DFT results

When the (110) surface of Cs2GeBr6 (Fm-3m) (15.1 Å film) is calculated with PET-OMAD-S+D3(BJ) (machine-learned potential), the surface energy is 0.27 J/m².
We ran DFT (r2SCAN) on a (100)-oriented HfTaAg surface (P4/nmm) (13.5 Å thin film) and found that its surface energy is 2.15 J/m².
When a (10-10)-oriented TaNiSi surface (P-62m) (15.9 Å thin film) is calculated with DFT (r2SCAN), the surface energy is 2.89 J/m².
When a (10-11)-oriented β-ThSi2 surface (10.7 Å thin film) is calculated with DFT-PBEsol, the surface energy is 1.12 J/m².
When the (010) surface of Cu2CdSiS3Se (Cm) (15.5 Å film) is calculated with hybrid DFT (HSE06), the surface energy is 0.48 J/m².
When a (001)-oriented VAl12 surface (Im-3) (7.5 Å thin film) is calculated with hybrid DFT (HSE06) (remark: doubtful: it includes the strain energy of another functional's geometry), the surface energy is 1.07 J/m².
When a (010)-oriented RaSrCdSb2 surface (Cmc21) (9.4 Å thin film) is calculated with HISS (remark: doubtful: it includes the strain energy of another functional's geometry), the surface energy is 0.53 J/m².
We ran DFT-PBEsol on a (010)-oriented Cd4ZnS4Se surface (Imm2) (6.1 Å thin film) and found that its surface energy is 0.45 J/m².
We ran MS-PBEl on a (100)-oriented Nb5Pd2 surface (I4/mmm) (8.2 Å thin film) (remark: doubtful: it includes the strain energy of another functional's geometry) and found that its surface energy is 2.43 J/m².
When a (0001)-oriented TaRu3 surface (P63/mmc) (8.7 Å thin film) is calculated with PET-MAD-S 1.6 (machine-learned potential), the surface energy is 2.53 J/m².
We ran DFT-PBEsol on a (010)-oriented EuI2 surface (P21/c) (8.1 Å thin film) and found that its surface energy is 0.31 J/m².
When a (11-20)-oriented SrTiSn3 surface (P63/mmc) (3.5 Å thin film) is calculated with r²SCAN+SOC (remark: doubtful: it includes the strain energy of another functional's geometry), the surface energy is 1.10 J/m².
When a (110)-oriented AuAl surface (P4/nmm) (10.0 Å thin film) is calculated with r²SCAN+SOC, the surface energy is 0.54 J/m².
We ran DFT (r2SCAN) on a (010)-oriented Ba3SiI2 surface (Fddd) (3.5 Å thin film) and found that its surface energy is 0.33 J/m².
When the (110) surface of TaAu2Cu (P4mm) (8.1 Å film) is calculated with DFT-PBEsol, the surface energy is 1.82 J/m².
We ran r²SCAN+rVV10 on a (100)-oriented Cu2AlBS4 surface (I-4) (7.6 Å thin film) and found that its surface energy is 1.41 J/m².
We ran DFT-PBEsol on a (101)-oriented V5MoMn4 surface (P4/mmm) (11.3 Å thin film) and found that its surface energy is 3.59 J/m².
We ran DFT-PBEsol on the (11-20) surface of Ga4BAs4Sb (R3m) (5.9 Å film) and found that its surface energy is 0.48 J/m².
When the (111) surface of Rh3Sn (Pm-3m) (6.8 Å film) is calculated with hybrid DFT (HSE06) (remark: doubtful: it includes the strain energy of another functional's geometry), the surface energy is 1.41 J/m².
When a (110)-oriented Sc5ZrIn4 surface (P4/mmm) (9.3 Å thin film) is calculated with MACE-MPA-0 (machine-learned potential), the surface energy is 1.06 J/m².
When the (110) surface of AgZnGa (I4mm) (12.2 Å film) is calculated with hybrid DFT (HSE06) (remark: doubtful: it includes the strain energy of another functional's geometry), the surface energy is 0.42 J/m².
We ran DFT (r2SCAN) on a (111)-oriented WIr3 surface (Pm-3m) (6.7 Å thin film) and found that its surface energy is 2.58 J/m².
We ran HISS on a (110)-oriented La2OSe2 surface (Cmc21) (12.0 Å thin film) (remark: doubtful: it includes the strain energy of another functional's geometry) and found that its surface energy is 0.94 J/m².
When a (11-20)-oriented Li2HCl surface (R-3m) (11.6 Å thin film) is calculated with r²SCAN+D3(BJ) (remark: doubtful: it includes the strain energy of another functional's geometry), the surface energy is 0.45 J/m².
When a (010)-oriented MgCd3S2Te2 surface (Cm) (10.9 Å thin film) is calculated with DFT (r2SCAN), the surface energy is 0.35 J/m².
When a (10-11)-oriented IrPt2Sn4 surface (R-3m) (10.9 Å thin film) is calculated with PET-OMat-S (machine-learned potential), the surface energy is 0.73 J/m².
We ran r²SCAN+rVV10 on a (110)-oriented La2Ti2O7 surface (C2/m) (5.8 Å thin film) and found that its surface energy is 1.03 J/m².
We ran DFT (r2SCAN) on a (100)-oriented CdZn2O3 surface (I-4m2) (6.6 Å thin film) and found that its surface energy is 1.02 J/m².
We ran SevenNet-0 (machine-learned potential) on the (10-10) surface of Mg3Y3PdCu2 (P-62m) (12.8 Å film) and found that its surface energy is 0.86 J/m².
When the (11-20) surface of LaAlSi2 (P-3m1) (6.2 Å film) is calculated with PET-MAD-S 1.6 (machine-learned potential), the surface energy is 1.03 J/m².
When a (001)-oriented Ti2NbPd8 surface (C2/m) (12.0 Å thin film) is calculated with MACE-MPA-0 (machine-learned potential), the surface energy is 1.74 J/m².
We ran DFT (LDA) on a (110)-oriented CuBO2 surface (I-42d) (15.2 Å thin film) (remark: doubtful: it includes the strain energy of another functional's geometry) and found that its surface energy is 0.94 J/m².